Calculated properties

Q: What does rev-vdW-DF2 give for cyclo[C(CHC)CH(O)CHCHCHCH](ads) + O(ads) → cyclo[C(CHC)CH(O)CCHCHCH](ads) + OH(ads) on Ru(10$\bar{1}$5)?
A: The length of the breaking C-H bond in the transition state is 1.71 Å, the hydrogen-oxygen distance in the activated complex (bond being formed) is 1.08 Å, the magnitude of the imaginary vibrational wavenumber at the saddle point, slab kept rigid is 308 cm⁻¹, the net Bader charge of the adsorbate at the transition state is -2.12 e and the ΔE$_{ZPE}$‡ for the forward reaction is -0.15 eV.